Ti at the Σ27 (115)[1-10] symmetric tilt grain boundary in fcc Cu, substituting for Cu, 3.01 solute atoms per nm² / PBEsol + Landauer transport (remark: the same calculation in r2SCAN missed its lab check on pure metals' clean boundaries; may depend on the cell's size; may not be converged) / specific resistance added to the clean boundary's: 0.257 fΩ m² / specific resistance: 0.378 fΩ m² / mean electron reflection probability: 30.0 % / Landauer conductance per area: 0.7926 ×10¹⁵ S/m²
W substituting for Al at the Σ11 (113)[1-10] symmetric tilt grain boundary in L12 Al3Sc, 0.9 solute atoms per nm² / r2SCAN + Landauer transport (remark: this method missed its lab check on pure metals' clean boundaries; may not be converged) / specific resistance added to the clean boundary's: -0.080 fΩ m² / specific resistance: 1.66 fΩ m² / mean electron reflection probability: 48.7 % / Landauer conductance per area: 0.2931 ×10¹⁵ S/m²
Zn at the Σ9 (114)[1-10] symmetric tilt grain boundary in bcc W, substituting for W, 2.35 solute atoms per nm² / PBEsol + Landauer transport (remark: the same calculation in r2SCAN missed its lab check on pure metals' clean boundaries; may not be converged) / specific resistance added to the clean boundary's: -0.020 fΩ m² / specific resistance: 1.21 fΩ m² / mean electron reflection probability: 53.5 % / Landauer conductance per area: 0.4429 ×10¹⁵ S/m²
Σ3 (111) symmetric tilt grain boundary about the [1-10] axis in CsCl-type RuAl, with Sn substituting for Al, number of solute atoms per unit GB area = 1.62 nm⁻² / PBEsol + Landauer transport (remark: the same calculation in r2SCAN missed its lab check on pure metals' clean boundaries; may not be converged) / specific resistance added to the clean boundary's: -0.19 fΩ m² / specific resistance: 1.31 fΩ m² / mean electron reflection probability: 64.4 % / Landauer conductance per area: 0.4922 ×10¹⁵ S/m²
H at the Σ5 CSL twist boundary on the (001) plane of fcc Ir, interstitial dopant, areal concentration 2.71×10¹⁸ m⁻² / PBEsol + Landauer transport (remark: the same calculation in r2SCAN missed its lab check on pure metals' clean boundaries; may not be converged) / specific resistance added to the clean boundary's: 0.023 fΩ m² / specific resistance: 0.624 fΩ m² / mean electron reflection probability: 56.0 % / Landauer conductance per area: 0.8974 ×10¹⁵ S/m²
H_i in bcc Mo at the asymmetric Σ75 GB (3 -4 0)/(2 -11 10), 52.2°, MLIP stability rank 148/210 (rank 1 most stable), solute coverage 0.67 atoms/nm² / r2SCAN + Landauer transport (remark: this method missed its lab check on pure metals' clean boundaries) / specific resistance added to the clean boundary's: 0.001 fΩ m² / specific resistance: 0.945 fΩ m² / mean electron reflection probability (incident from the (3 -4 0) grain): 53.0 % / mean electron reflection probability (incident from the (2 -11 10) grain): 52.3 % / Landauer conductance per area: 0.5573 ×10¹⁵ S/m²
magnesium at a coherent Σ3 (111)[1-10] twin boundary in face-centered cubic rhodium, replacing Rh, 1.33 solute atoms per nm² / LAK + Landauer transport (remark: the same calculation in r2SCAN missed its lab check on pure metals' clean boundaries; may not be converged) / specific resistance added to the clean boundary's: 0.0787 fΩ m² / specific resistance: 0.146 fΩ m² / mean electron reflection probability: 24.6 % / Landauer conductance per area: 1.687 ×10¹⁵ S/m²
N_i at the (101) twin boundary in NiSi (MnP structure), number of solute atoms per unit GB area = 0.99 nm⁻² / LAK + Landauer transport (remark: the same calculation in r2SCAN missed its lab check on pure metals' clean boundaries; a lower structure may exist; may not be converged) / specific resistance added to the clean boundary's: 0.75 fΩ m² / specific resistance: 2.50 fΩ m²